Simulation summary

We ran DFT-PBEsol on MnNi2CuN (P4/mmm) (remark: not the ground state) and found that its polycrystalline shear wave velocity is 2.859 km s⁻¹ and its Debye temperature from elastic constants is 437.7 K.